Computed values

Within HSE (33% exact exchange) defect energies in mass action, SnSe:Li (N_Li = 10^20.3 cm⁻³, T_growth = 700 °C, anion share = 1) is found to have a log10 p (cm^-3) of 20.32, a log₁₀ of the concentration of compensating charges in cm⁻³ of 17.8, a log₁₀ solid solubility (cm⁻³) of 19.71 and a chemical potential excess over saturation of 0.202 eV.